When Ta in place of one Ru atom in the top plane of the Ru(10-11) surface is calculated with RPBE on rescaled rev-vdW-DF2 geometries (remark: the same calculation in rev-vdW-DF2 missed its lab check on pure metals), the substitution energy (Ta taken from solid Ta, Ru returned to solid Ru) is -0.81 eV and the segregation energy (from the like site 4.4 Å deep, negative if this site is favored) is -0.06 eV.
When YCoSi2 (Cmcm) (single-crystalline, (001) top surface, I ∥ [100], specularity parameter p = 0 at all surfaces) is calculated with r²SCAN + a Boltzmann size-effect model (remark: not checked against measurements; its bulk resistivity comes from a calculation that missed its lab check), the square-wire resistivity at 295 K (5 nm wide) is 40.5 μΩ cm, the square-wire resistivity at 295 K (10 nm wide) is 29.9 μΩ cm and the square-wire resistivity at 295 K (20 nm wide) is 24.7 μΩ cm.
We ran optB86b-vdW on r²SCAN geometries on Mg in solid solution in diniobium nitride (Nb2N) (P-31m) (Δμ_i ≤ 0 and vacancy E_f ≥ 0 as the only bounds on the rich limits, no limits from other compounds) (remark: not checked against measurements) and found that its equilibrium activation energy of diffusion as an interstitial, from its most stable site (Nb-rich) is 6.55 eV and its equilibrium activation energy of diffusion as an interstitial, from its most stable site (N-rich) is 8.13 eV.
When the band of the antisymmetric C-H stretch of CH3 bonded to C (4 modes per cell) at the reacting site after the step O-AlMe(OiPr)* + H2O → O-Al(OH)(OiPr)* + CH4 (earlier: AlMe2(OiPr) monomer binds at O-H and loses Me as CH4) on amorphous InGaZnO4 surface carrying 6.9 × 10¹⁴ OH/cm² (computational cell 1.2 nm² in area) is calculated with r²SCAN+rVV10 (remark: such values missed their lab check in r2SCAN+rVV10; one small patch, and a learned potential made the glass; the product may have lower forms), the harmonic wavenumber (intensity-weighted mean) is 3095 cm-1, the anharmonic wavenumber (Morse estimate) is 2968 cm-1 and the harmonic wavenumber with D in place of H is 2292 cm-1.
When HfCp2(NH)Cl2 adsorbed on Hf/N-terminated HfN(100) is calculated with r²SCAN+rVV10//rev-vdW-DF2 (remark: the same calculation in rev-vdW-DF2 missed its lab check), the formation energy (against Hf(s), CH4(g), HCl(g), NH3(g) and H2(g)) is 3.85 eV.
When the reaction Ni(dmap)2* + H* → Ni(dmap)* + Hdmap* on Ni/Si-terminated NiSi(111) (Hdmap: 1-dimethylamino-2-propanol, dmap: 1-dimethylamino-2-propoxide) is calculated with r²SCAN+rVV10//rev-vdW-DF2 (remark: this method puts whole depositions too far uphill), the reaction energy (each species adsorbed separately) is 0.35 eV.
When a pair made of an O-site vacancy and Y on the Hf site (VO–YHf) in HZO (HfZrO4) (Pc) (polar orthorhombic phase, Hf and Zr in alternate (001) planes, charge -1, on the O site with 2 Hf at 2.12 to 2.24 Å and 2 Zr at 2.15 to 2.26 Å, atom: Hf with 6 O at 2.04 to 2.28 Å, 2.3 Å from the defect) is calculated with PBEsol ΔSCF on r²SCAN geometries (remark: such values missed their lab check, which had only other elements; the frozen core may make Hf's shifts 10 to 20% too large), the core-level Hf 4f binding-energy shift (relative to the perfect crystal) is -0.67 eV.
When Si on C's site (charge +2; 0.3 Å into the 4H-SiC from the interface; nearest its centre are Si at 0.0 Å, O at 1.6 Å and C at 1.7 Å) in a stack of SiO2/4H-SiC(11-20) is calculated with PBEsol on HSE06 geometries (remark: atoms' shifts narrowly missed their lab check; one small model of the interface; includes a wider rearrangement of the stack; atoms move off their sites), the initial-state Si 2p binding-energy shift caused by the defect (one atom 2.9 Å from the defect's centre, the lower in value of 2 sorts there) is 0.16 eV, the initial-state Si 2p binding-energy shift caused by the defect (one atom 2.9 Å from the defect's centre, the higher in value of 2 sorts there) is 0.33 eV, the initial-state Si 2p binding-energy shift caused by the defect (one atom 3.1 Å from the defect's centre) is 0.80 eV, the initial-state Si 2p binding-energy shift caused by the defect (one atom 3.2 Å from the defect's centre) is 1.50 eV, the initial-state Si 2p binding-energy shift caused by the defect (one atom 3.4 Å from the defect's centre) is 0.51 eV and the initial-state C 1s binding-energy shift caused by the defect (one atom 3.4 Å from the defect's centre) is 0.71 eV.
When one H trapped in an O vacancy in amorphous SnO2 is calculated with DFT-r2SCAN (remark: a learned potential made the glass; not checked against measurements; the RPA puts such levels lower in energy; some of its traps are shallow in r2SCAN, and may ionise in a larger cell; at some sites another trap is over 1 eV lower), the standard deviation over sites of the transition level (+1/-1) is 0.47 eV and the standard deviation over sites of the transition level (+1/-1, after any downhill hop at each charge) is 0.50 eV.
When a freestanding NW (wire axis ∥ [110], D = 0.79 nm) of zirconium trialuminide (Al3Zr) (I4/mmm) (D0₂₃-type, 16 atoms per period along the axis, Al12Zr4) is calculated with DFT-r2SCAN (remark: not checked against measurements; magnetic here, unlike the bulk, perhaps spuriously), the excess energy over the bulk crystal (0 K) is 0.938 eV/atom and the excess energy per nominal surface area (0 K) is 1.72 J/m².
We ran r²SCAN+rVV10 on perovskite SrTiO3 with 1 Sc for Ti and 1 Ta for Ti in 8 formula units (lowest arrangement found, stress-free, space group P1, pseudocubic axes a ≤ b ≤ c) (remark: this method missed its lab check; functionals give different space groups; the cell is polar, so this may be a frozen ferroelectric's response; omits the quantum motion that keeps real SrTiO3 non-polar) and found that its soft-mode frequency along c is 132 cm-1 and its soft-mode share of the ionic permittivity along c is 0.16.
We ran PBEsol on HSE06 geometries on a pair made of In on the Ga site and F on the N site (InGa–FN) in gallium(III) nitride (GaN) (charge +1, spin 1/2, about Cs symmetry, nucleus: F with 3 Ga at 2.06 to 2.10 Å, part of the defect, 2.56 Å from the atom with the most spin) (remark: this charge is never the stable one; in a test radical the isotropic part was over 25% off the all-electron value) and found that its isotropic ¹⁹F hyperfine coupling a is 1470 MHz and its axial ¹⁹F hyperfine coupling b (A∥ = a + 2b) is 99.8 MHz.